{"compound": "Hf2Ti3CN4", "space_group": "R-3m, no. 166", "method": "r²SCAN", "DOS near E_F (about ±0.4 eV) [states/eV per atom]": 0.364}
{"compound": "Y2SeTe2", "space_group": "Amm2, no. 38", "method": "r²SCAN", "bulk elastic modulus [GPa]": 48}
{"compound": "TaWMo (1 0 0)", "space_group": "Fmm2, no. 42", "system": "6.3 Å thick film", "method": "DFT-LDA", "γ_surf [J/m2]": 3.98}
{"compound": "rock-salt CaSe", "space_group": "Fm-3m", "system": "(110) surface, 8.3 Å film", "method": "PBE0@PBE", "calculated lowest direct bandgap [eV]": 3.651, "measured": "bulk CaSe (NaCl structure, Fm-3m): smallest direct gap = 4.9 eV (2 K, at X)"}
{"compound": "Mg2AsI (11-20)", "space_group": "P3m1, no. 156", "system": "6.2 Å thick film", "method": "SCAN", "calculated band gap [eV]": 1.19}
{"compound": "YSc2N3", "space_group": "Pmmm, no. 47", "method": "GGA-PBE", "G_H [GPa]": 136.5, "Young's modulus E in the Hill approximation [GPa]": 327.2}
{"compound": "lithium bismuthate", "space_group": "R-3, no. 148", "method": "r²SCAN+rVV10", "G_H [GPa]": 25.82, "Young's modulus E in the Hill approximation [GPa]": 69.46, "elastic stiffness coefficient c11 [GPa]": 182.0, "elastic stiffness coefficient c12 [GPa]": 87.86, "elastic stiffness coefficient c13 [GPa]": 22.84, "elastic stiffness coefficient c33 [GPa]": 98.90}
{"compound": "Mg3ZnSe4", "space_group": "P-43m, no. 215", "method": "PW91", "reciprocal of the direction-averaged inverse hole effective mass [mₑ]": 0.430}
{"compound": "wurtzite beryllium telluride", "space_group": "P63mc, no. 186", "system": "neutral vacant Be site, supercell of 48 atoms, under beryllium-rich conditions", "method": "MACE-MPA-0 (machine-learned potential)", "formation enthalpy [eV]": 1.91}
{"compound": "MgCuAl2", "space_group": "Cmcm", "system": "(001) surface, 7.1 Å film", "method": "PW91", "DOS near E_F (about ±0.2 eV) [states/eV per atom]": 0.375}
{"compound": "Mo3VS7Se", "space_group": "P3m1, no. 156", "method": "rev-vdW-DF2", "lattice parameter a [Å]": 3.183, "c-axis lattice parameter [Å]": 24.57}
{"compound": "lead(II) telluride", "system": "(010)-cut slab, thickness ≈ 8 Å, Se substituted for the outermost Te", "method": "DFT-LDA", "ionisation energy [eV]": 5.06}
{"compound": "KTaO3", "space_group": "Pm-3m", "system": "N substituting for O, 16.7% N", "method": "HSE", "calculated largest eigenvalue gap in the neighborhood of the Fermi level [eV]": 0.808, "calculated gap between the highest occupied and lowest unoccupied levels [eV]": 0.000, "net spin magnetisation per cell [μB]": 1, "highest spin moment of any atom [μB]": 0.613, "measured": "undoped KTaO3 (perovskite, Pm-3m): band gap = 3.5 eV (approximate)"}
{"compound": "Ru2CuAl (1 0 0)", "space_group": "Pmn21, no. 31", "system": "4.3 Å thick film", "method": "MACE-MPA-0 (machine-learned potential)", "γ_surf [J/m2]": 1.63}
{"compound": "Ge2SeS", "system": "2D sheet", "method": "LAK", "remark": "doubtful: it includes the strain energy of another functional's geometry", "formation enthalpy [eV per atom]": -0.11}
{"compound": "Ga4AlIn3O12", "space_group": "R3, no. 146", "method": "MACE-MPA-0 (machine-learned potential)", "G_H [GPa]": 74.86, "Young's modulus E in the Hill approximation [GPa]": 197.0, "highest Γ-point phonon frequency of the simulation cell [cm⁻¹]": 634.5, "excess enthalpy over a mechanical mixture of R-3 GaAlO3 and R-3 GaInO3 [meV per atom]": 25.37, "Voigt-Reuss-Hill Poisson ratio ν_VRH": 0.316, "longitudinal sound velocity v_l (polycrystalline) [km s⁻¹]": 6.604}
{"compound": "WMoS2Se2", "space_group": "Pm, no. 6", "method": "r²SCAN+D3(BJ)", "lattice parameter a [Å]": 5.608, "lattice parameter b [Å]": 3.237, "c-axis lattice parameter [Å]": 6.600, "density [g/cm³]": 7.253, "average nearest-neighbour interatomic distance [Å]": 2.444, "interaxial angle β in the conventional cell [deg]": 106.5}
{"compound": "In5P3Bi2 (1 0 0)", "space_group": "I-4m2, no. 119", "system": "6.6 Å thick film", "method": "revPBE", "DOS near E_F (about ±0.2 eV) [states/eV per atom]": 0.158}
{"compound": "Hf3TaC4", "space_group": "R-3m", "method": "GGA-PBE", "DOS near E_F (about ±0.4 eV) [states/eV per atom]": 0.208}
{"compound": "Nb2AsP (0 1 0)", "space_group": "Imm2, no. 44", "system": "5.1 Å thick film", "method": "GGA-PBEsol", "average nearest-neighbour interatomic distance [Å]": 2.497, "vertical distance between the film's topmost and bottommost nuclei [Å]": 3.398, "shortest interatomic contact [Å]": 2.444}
{"compound": "CaYAsS", "space_group": "P4/mmm, no. 123", "method": "SevenNet-l3i5 (machine-learned potential)", "elastic stiffness coefficient c44 [GPa]": 29.68}
{"compound": "Si2P2S (0 1 0)", "space_group": "Cmc21, no. 36", "system": "6.3 Å thick film", "method": "GGA-PBEsol", "γ_surf [J/m2]": 0.26}
{"compound": "VTaO4", "space_group": "Pmma, no. 51", "method": "r²SCAN", "remark": "doubtful: it includes the strain energy of another functional's geometry", "formation enthalpy [eV per atom]": -2.75}
{"compound": "CdI2-type magnesium iodide", "space_group": "P-3m1, no. 164", "system": "S replacing I, on 1 of 18 sublattice sites", "method": "r²SCAN+D3(BJ)", "net spin magnetisation per cell [μB]": 0.999, "highest spin moment of any atom [μB]": 0.454}
{"compound": "beta-Ge3N4", "space_group": "P63/m", "system": "(0001) surface, 7.7 Å film", "method": "PET-MAD-S 1.6+D3(BJ) (machine-learned potential)", "γ_surf [J/m2]": 2.46}
{"compound": "HfNbCN", "space_group": "R3m, no. 160", "method": "GGA-PBEsol", "DOS near E_F (about ±0.4 eV) [states/eV per atom]": 0.314}
{"compound": "MgSc2Ga2 (1 0 0)", "space_group": "P4/mbm, no. 127", "system": "7.2 Å thick film", "method": "GGA-PBEsol", "γ_surf [J/m2]": 1.58}
{"compound": "HfSn3S4Se4", "space_group": "Pm, no. 6", "system": "2D sheet, 1 monolayer", "method": "PBE+D3(BJ)", "cleaving energy [J/m2]": 0.35}
{"compound": "Ga4SbAs2P", "space_group": "P-42m, no. 111", "method": "GGA-PBEsol", "G_H [GPa]": 40.55, "Young's modulus E in the Hill approximation [GPa]": 101.1, "highest Γ-point phonon frequency of the simulation cell [cm⁻¹]": 322.9, "excess enthalpy over a mechanical mixture of P-43m Ga4As3P and P-43m Ga4Sb3P [meV per atom]": 19.84, "Voigt-Reuss-Hill Poisson ratio ν_VRH": 0.247, "Vickers hardness H_V from an empirical formula [GPa]": 6.123}
{"compound": "platinum tetrafluoride", "space_group": "Fdd2, no. 43", "method": "GGA-PBEsol", "calculated lowest direct bandgap [eV]": 1.359}
{"compound": "chalcopyrite silver aluminum disulfide", "system": "Co replacing Ag, on 1 of 8 sublattice sites", "method": "MACE-MPA-0 (machine-learned potential)", "substitution energy [eV]": 0.84}
{"compound": "SnSiO4", "space_group": "C2221, no. 20", "system": "N replacing O (site 1 of 2), on 1 of 16 sublattice sites", "method": "HSE06@PBE", "calculated gap between the highest occupied and lowest unoccupied levels [eV]": 3.121, "net spin magnetisation per cell [μB]": 1, "highest spin moment of any atom [μB]": 0.299}